Simulation summary

With r²SCAN+rVV10, we obtain for the (041) surface of NbNiTe5 (space group Cmcm) (ending in half a plane of Te over Te (out of NiTe2), Nb, Te, half a plane of Te and Ni) a work function of 5.0 eV. With r²SCAN with HSE06 band edges, we obtain for a Zn_Cu center in stannite-type CZGeSe (optimal growth conditions for forming the defect) a formation energy with Fermi level in mid gap of 0.33 eV. Calculations on the Va_O–H_i center in alpha-quartz germanium(IV) oxide with HSE06 yield a metastable transition level above valence band (+2/+1) of 1.39 eV, a metastable transition level below conduction band (+2/+1) of 4.08 eV, a metastable transition level above valence band (+1/0) of 4.81 eV, a metastable transition level below conduction band (+1/0) of 0.65 eV, a metastable transition level above valence band (0/-1) of 4.54 eV and a metastable transition level below conduction band (0/-1) of 0.93 eV. With r²SCAN+rVV10, we obtain for the (10-1) surface of HfS3 (space group P21/m) (ending in S over 2 S) a surface energy of 0.4 J/m². Calculations on Pd at infinite dilution in L21 MgNi2Sn with r2SCAN (remark: it replaces Ni; with a chemical potential of -0.03 eV for the replaced atom) yield a heat of solution from its element of -0.73 eV. With r2SCAN, we obtain for a configurationally random alloy of Sr0.75Ba0.25NbO3 (space group Pm-3m, No. 221) a mean nearest neighbour distances (Sr–O) of 2.86 Å and a mean nearest neighbour distances (Ba–O) of 2.89 Å. Calculations on a Li_Sr center in Al4 O15 Sr6 Y2 (space group C2, No. 5) (2a site, fractional coordinates 0, 0, 0, growth limit where the defect forms most readily) with r²SCAN with HSE06 band edges (remark: further charges may be stable) yield a formation energy with Fermi level at valence band top (charge -1) of 3.15 eV. Calculations on a neutral Zr vacancy in Zr3SiC (space group Cmcm) (site 8f at 0 0.37 0.05, Zr-rich) with r2SCAN yield a formation energy of 4.6 eV. With HSE06, we obtain for the (10-11) surface plane of F1 K1 O6 Te3 (space group R-3, No. 148) (O termination above Te2O2F, from the bulk band edges) an ionization energy of 7.6 eV. Calculations on a H_i center in bismuth pyrotitanate (Bi2Ti2O7) (space group C2/m, No. 12) (optimal growth conditions for forming the defect) with r²SCAN with HSE06 band edges yield a formation energy with Fermi level in mid gap of 0.20 eV. Calculations on Sb on Ga's site in CuAu-ordered Ga2SbAs (space group P-4m2) with r²SCAN+rVV10 with HSE06 band edges (remark: further charges may be stable) yield an emission width at 300 K (hole capture at charge 0) of 0.24 eV. With r2SCAN, we obtain for the (21-34) surface plane of As1 O12 Y6 (space group R-3, No. 148) (As1 O12 Y6 termination above As1 O12 Y6) a tensile surface stress averaged over directions of 0.6 N/m. With r2SCAN, we obtain for the C_N–Zn_Al center in 2H-aluminium nitride a metastable transition level above valence band (+2/+1) of 0.23 eV and a metastable transition level above valence band (+1/0) of 0.22 eV. Calculations on a Mg_Al center in aluminium orthovanadate (AlVO4) (space group C2/m, No. 12) with r²SCAN with HSE06 band edges yield an emission width at 300 K (electron capture at charge 0) of 0.62 eV. Calculations on the (001) surface plane of orthorhombic iridium monosilicide (Si termination above Ir) with r2SCAN yield a surface energy of 2.4 J/m². Calculations on the (101) surface of scheelite-type YVO4 (space group I41/a) (ending in Y over O) with r2SCAN yield a tensile surface stress averaged over directions of -0.1 N/m. With r2SCAN, we obtain for an O_i center in polar orthorhombic hafnium(IV) oxide (space group Pca2_1, No. 29) a transition level above valence band (0/-2) of 1.52 eV. Calculations on a neutral Va_Gd center in Gd2 Ge1 O5 (space group P2_1/c, No. 14) (in the gadolinium-rich limit, 4e position at fractional coordinates 0.03, 0.13, 0.23) with r2SCAN yield a formation energy of 13.1 eV. With HSE06, we obtain for an O_As center in As26 Ga27 N1 (space group P1, No. 1) (1a (0.87, 0.5, 0.22)) (remark: further charges may be stable) a transition level above valence band (+1/-1) of 0.92 eV and a transition level below conduction band (+1/-1) of 0.15 eV. Calculations on the (10-11) surface plane of 4H-germanium (space group P6_3/mmc, No. 194) (Ge termination above Ge and Ge) with r2SCAN yield a tensile surface stress averaged over directions of 1.5 N/m. Calculations on the (010) surface of Ge4Te3S (space group P2/c) (ending in Te over Ge2S, from the bulk band edges) with HSE06 yield an electron affinity of 4.0 eV. Calculations on Ge on N's site in MgGeN2 (space group Cm) (site 2a at 0.2 0 0.09) with DD-RSH-CAM (remark: further charges may be stable) yield a transition level above valence band (+3/+2) of 0.04 eV, a transition level below conduction band (+3/+2) of 3.35 eV, a transition level above valence band (+2/+1) of 0.65 eV, a transition level below conduction band (+2/+1) of 2.75 eV, a transition level above valence band (+1/0) of 1.20 eV and a transition level below conduction band (+1/0) of 2.20 eV. Calculations on a S_i center in rhombohedral beta-cuprous thiocyanate with HSE06 yield a transition level above valence band (0/-1) of 1.59 eV, a transition level below conduction band (0/-1) of 1.83 eV, a transition level above valence band (-1/-2) of 2.11 eV and a transition level below conduction band (-1/-2) of 1.31 eV. With r²SCAN+rVV10, we obtain for the (001) surface plane of Al1 Cs1 H8 N4 (space group P4/n, No. 85) (4 H termination above Cs) a surface energy of 0.2 J/m².